| Compound | Case | Functional | Remark | Mean length of the stretching bonds [Å] |
|---|---|---|---|---|
| hydroxylated (101) face of α-cristobalite SiO2 with 4.9 OH nm⁻² present as single silanols | band of the O-C stretch of CH3 bonded to O (one mode per cell) at the reacting site after the step O-H* + Hf(MeCp)2Me(OMe) → O-Hf(MeCp)Me(OMe)* + MeCpH, 1.6 nm² surface cell | rev-vdW-DF2 | the product may have lower forms | 1.420 |